Computed values

bare (111)-oriented copper surface, surface Cu atom (bonded to 9 Cu, and to In of the adsorbate; level with the adsorbate-free surface's top heavy atom; one of 3 alike) beside intact adsorbed InMe3, adsorbed at a surface density of 1.14 × 10¹⁴ per cm²; r2SCAN on r2SCAN+rVV10 geometries (remark: at best metastable, as a reacted form is lower); Bader charge of Cu (ground state): -0.02 e; Bader charge of Cu (with the core hole, counting its charge): 0.48 e